DFT results

r²SCAN run on Fe3As in P6_3/mmc, hexagonal finished: net spin moment = 2.0 μB/atom
r²SCAN run on PtSnO4 in Pmc21 finished: net spin moment = 0.0 μB/atom
r²SCAN run on Ca2MgS3 in Pnma, orthorhombic finished: net spin moment = 0.0 μB/atom
r²SCAN run on BaLaNbO5 in Pna21 finished: net spin moment = 0.0 μB/atom
r2SCAN+rVV10 run on Mn2CrSbS6 in P-3m1, trigonal finished: net spin moment = 0.9 μB/atom
r²SCAN run on Y2ZnS4 in Pnma, orthorhombic finished: net spin moment = 0.0 μB/atom
r²SCAN run on NaLaV2O6 in Fm-3m, cubic finished: net spin moment = 0.0 μB/atom
r2SCAN+rVV10 run on AlMoO3(PO4) in P2_1, monoclinic finished: net spin moment = 0.0 μB/atom
r2SCAN+rVV10 run on Mn2InTiTe5 in P3m1, trigonal finished: net spin moment = 0.0 μB/atom
r2SCAN+U run on Mn2CrOsO6 in R3, rhombohedral finished: net spin moment = 1.0 μB/atom
r²SCAN run on Sc2InO2 in I4/mmm finished: net spin moment = 0.0 μB/atom
r²SCAN run on Ta12Os8C11 in P-3, trigonal finished: net spin moment = 0.0 μB/atom